DFT results

Formula & Symmetry & Theory & Average DOS within approximately ±0.4 eV of the Fermi level [states/eV per atom] \\
\hline
In7Ag & P-6m2 & r²SCAN & 0.430 \\
CoNi2Si3 & P4/mmm & r²SCAN & 0.413 \\